formula  space group  system  method  result
NbFe4Rh  F-43m, no. 216  Mo at the Nb position (Mo_Nb), 1 in 4  PBEsol+DMFT  max. long-lived d moment (PM state) 1.162 μB; maximum equal-time d-shell moment 2.072 μB
TiPtSTe3  P3m1, no. 156  neutral vacancy on the Te sublattice (V_Te) (site 2 of 3), 24-atom cell  PBEsol+DMFT  max. long-lived d moment (PM state) 0.313 μB; maximum equal-time d-shell moment 1.502 μB
FeCo4Al3  P4/mmm  -  PBEsol+DMFT  max. long-lived d moment (PM state) 2.514 μB; maximum equal-time d-shell moment 2.741 μB
NbWPtAl5  Pmm2, no. 25  -  PBEsol+DMFT  max. long-lived d moment (PM state) 0.122 μB; maximum equal-time d-shell moment 1.734 μB; quasiparticle mass renormalisation 1.044
LaCrP2O8  P-3, no. 147  -  PBEsol+DMFT  max. long-lived d moment (PM state) 2.939 μB; maximum equal-time d-shell moment 3.071 μB
NaCl-type ScS  -  Mn at the Sc position (Mn_Sc), 1 in 16  PBEsol+DMFT  max. long-lived d moment (PM state) 3.964 μB; maximum equal-time d-shell moment 4.026 μB
ZnSe  -  Ni at the Zn position (Ni_Zn), 6.25% Ni  PBEsol+DMFT  max. long-lived d moment (PM state) 0.860 μB; maximum equal-time d-shell moment 1.104 μB
Fe3Al  Fm-3m  Mg substituting for Al, 1 in 8  PBEsol+DMFT  max. long-lived d moment (PM state) 2.196 μB; maximum equal-time d-shell moment 2.528 μB
Hf2NiP  P21/m  (010) surface, 7.1 Å film  PBEsol+DMFT  max. long-lived d moment (PM state) 0.063 μB; maximum equal-time d-shell moment 1.055 μB; quasiparticle mass renormalisation 1.071
V2Ni3  Cmcm  -  PBEsol+DMFT  max. long-lived d moment (PM state) 0.561 μB; maximum equal-time d-shell moment 1.979 μB; quasiparticle mass renormalisation 1.602
TiSi2C3  Imm2, no. 44  -  PBEsol+DMFT  max. long-lived d moment (PM state) 0.000 μB; maximum equal-time d-shell moment 1.429 μB
Fe3Ni  Pm-3n, no. 223  -  PBEsol+DMFT  max. long-lived d moment (PM state) 1.979 μB; maximum equal-time d-shell moment 2.466 μB
Heusler FeCo2Ga  -  -  PBEsol+DMFT  max. long-lived d moment (PM state) 2.601 μB; maximum equal-time d-shell moment 2.803 μB
Mo4C3Si  Pmm2, no. 25  B at the C position (B_C) (site 2 of 3), 16.7% B  PBEsol+DMFT  max. long-lived d moment (PM state) 0.097 μB; maximum equal-time d-shell moment 1.724 μB
Hf6CoSe2  P31m  Br substituting for Se, 1 in 6  PBEsol+DMFT  max. long-lived d moment (PM state) 0.085 μB; maximum equal-time d-shell moment 1.439 μB
Ti2NbRu6Al3  P-3m1, no. 164  -  PBEsol+DMFT  max. long-lived d moment (PM state) 0.093 μB; maximum equal-time d-shell moment 1.652 μB